Simulation summary

When La$_{2}$Pt$_{8}$As (space group Amm2) is calculated with DFT-r2SCAN, the elastic stiffness C11 is 278 GPa, the elastic stiffness C12 is 117 GPa, the elastic stiffness C13 is 137 GPa, the elastic stiffness C22 is 228 GPa, the elastic stiffness C23 is 138 GPa and the elastic stiffness C33 is 247 GPa. When boron trioxide (space group P2$_{1}$2$_{1}$2$_{1}$) is calculated with DFT-r2SCAN, the elastic stiffness C11 is 438 GPa, the elastic stiffness C12 is 53.1 GPa, the elastic stiffness C13 is 25.9 GPa, the elastic stiffness C22 is 508 GPa, the elastic stiffness C23 is 83.4 GPa and the elastic stiffness C33 is 352 GPa. We ran r2SCAN+rVV10 on CaSc2Te4 (space group Imma) and found that its elastic stiffness C11 is 82.4 GPa, its elastic stiffness C12 is 31.0 GPa, its elastic stiffness C13 is 14.3 GPa, its elastic stiffness C22 is 68.0 GPa, its elastic stiffness C23 is 15.3 GPa and its elastic stiffness C33 is 104 GPa. When Y3RuIr2 (space group P-3m1) is calculated with DFT-r2SCAN, the elastic stiffness C11 is 212 GPa, the elastic stiffness C12 is 94.3 GPa, the elastic stiffness C13 is 96.2 GPa, the elastic stiffness C33 is 211 GPa, the elastic stiffness C44 is 59.8 GPa and the elastic stiffness C14 is -2.3 GPa. We ran DFT-r2SCAN on BaCu(SO$_{4}$)$_{2}$ (space group P-1) and found that its elastic stiffness C45 is 2.7 GPa, its elastic stiffness C46 is -1.5 GPa and its elastic stiffness C56 is -11.4 GPa. When La$_{6}$ScGe$_{2}$S$_{14}$ (space group P3) is calculated with DFT-r2SCAN, the elastic stiffness C11 is 106 GPa, the elastic stiffness C12 is 38.1 GPa, the elastic stiffness C13 is 49.8 GPa, the elastic stiffness C33 is 78.6 GPa, the elastic stiffness C44 is 36.6 GPa and the elastic stiffness C14 is -2.6 GPa. When Ba$_{2}$NiTeO$_{6}$ (space group Fm-3m) is calculated with r2SCAN+U, the elastic stiffness C11 is 211 GPa, the elastic stiffness C12 is 96.4 GPa and the elastic stiffness C44 is 94.7 GPa. We ran r2SCAN+rVV10 on C$_{28}$H$_{32}$N$_{6}$ (space group P-1) and found that its elastic stiffness C45 is -2.3 GPa, its elastic stiffness C46 is 0.6 GPa and its elastic stiffness C56 is 1.0 GPa.